Simulation summary

Task: estimate the HSE06 hybrid DFT result for Cs2MgHgF6 (space group Fm-3m).
Answer: computed band gap 5.09 eV

Q: What does r2SCAN meta-GGA give for trigonal Ni$_2$ZnAl$_2$ (space group P$\bar{3}$m1)?
A: The E$_f$ is -0.45 eV atom⁻¹.

Q: What does LDA against the same structure give for Cs2PdI2Br4 (space group I4/mmm) (compare: structure)?
A: The ΔE (LDA) relative to the lower-lying structure reported for this attempt is -1 meV atom⁻¹.

Task: estimate the r2SCAN meta-GGA result for LiCo(CO3)2 (space group P-31c) (no spin).
Answer: bulk modulus B 92 GPa